Simulation summary

Formula	System	Functional	Lowest Wiberg bond order from Zr to the ligand's phosphoryl O	Highest Wiberg bond order from Zr to the ligand's phosphoryl O	Wiberg bond order from Zr to hydroxide	Lowest Wiberg bond order from Zr to water	Highest Wiberg bond order from Zr to water
[Zr(HPO₄)₂(OH)(H₂O)₂]⁻(aq)	pentagonal bipyramidal, singlet, ligand bound by 4 phosphoryl O, protonated at phosphoryl O ×2; ligand, in any protonation state: phosphate	ωB97M-V/SMD//B3LYP-D4 with no outer waters	0.49	0.52	0.94	0.28	0.34